When monoclinic TlCs5Cl6 (space group C2/m) is calculated with r2SCAN+rVV10, the rms displacement along one axis at 0 K (Cs) is 0.054 Å, the rms displacement along one axis at 0 K (Tl) is 0.050 Å and the rms displacement along one axis at 0 K (Cl) is 0.073 Å.

We ran r²SCAN on orthorhombic SnCuYSe2S (space group Cmcm) (remark: has imaginary modes) and found that its electronic permittivity is 11.0, its refractive index is 3.32, its birefringence is 0.168, its reflectance below the gap is 0.288, its electronic polarisability is 24.9 Å³ per formula unit and its highest polar longitudinal frequency is 287 cm-1.